Computed values

Q: What does optB88-vdW//r2SCAN+rVV10 give for MoCl5 adsorbed on a full inhibitor layer of butanoic acid (bound by nPrCOOH → C4H7O2* + ½ H2; 5.6 per nm²), less one molecule per cell, on bare TiN(100) (1.78 nm² cell) (remark: not checked against measurements; it binds more strongly between the inhibitors; the adsorbed precursor is ionized, so this holds only at about one per cell)?
A: The adsorption energy for molecular (undissociated) adsorption, negative if favourable is -1.88 eV.

Task: estimate the optB88-vdW//r2SCAN+rVV10 result for H2 adsorbed on amorphous HfO2 with 6.7 OH per nm², carrying the product of Ru(chd)(CO)3 → Ru(chd)(CO)2* + CO (1.19 nm² cell) (remark: not checked against measurements; one patch of a glass that a learned potential made).
Answer: adsorption energy for molecular (undissociated) adsorption, negative if favourable -0.12 eV